First-principles data

Crystal, Case, Theory, Remark, In 3d BE shift vs. mean In BE of the defect-free film [eV]
InGaZnO4 in a low-density amorphous state at 4.75 g/cm³, "In atom (neighbours O at 2.11, 2.14, 2.32, 2.43 and 2.56 Å; H at 1.79 Å; nearest metal Ga at 3.01 Å; 1.79 Å from the defect) at interstitial H (charge -1; as H on metal; nearest metals In at 1.8 Å, Ga at 2.8 Å, In at 3.1 Å, In at 3.1 Å and Zn at 3.2 Å)", r2SCAN ΔSCF, "not checked against measurements; a learned potential made the glass; usually not the lowest form at this charge; without the cell's charged background, about 0.2 eV higher per unit of positive charge", -0.08